{"compound": "amorphous HfO2 with 6.7×10¹⁴ OH/cm²", "system": "reaction O-[C3H7Cl2Si]* + HfCl4 → O-HfCl3* + [C3H7Cl2Si]Cl* at a full inhibitor layer of trichloro(propyl)silane (bound by Si(nPr)Cl3 + H* → SiC3H7Cl2* + HCl; 2.5 per nm²), less one molecule per cell,, 1.19 nm² cell", "method": "r2SCAN+rVV10", "remark": "not checked against measurements; one patch of a glass that a learned potential made", "reaction energy to the adsorbed products, relative to the separated reactants [eV]": -0.52}